DFT results

When Ti2Al3Ag3 (space group Pm) is calculated with HSE06 hybrid DFT (remark: doubtful: the cell and its end members may not have kept one structure), the E_mix (ref. TiAg3 and TiAl3, both P63/mmc) is -57.73 meV atom⁻¹.
We ran LAK on orthorhombic Ti2Al5Ag (space group No. 38) (remark: doubtful: it includes the strain energy of another functional's geometry) and found that its E_mix (ref. TiAg3 and TiAl3, both P63/mmc) is -17.24 meV atom⁻¹.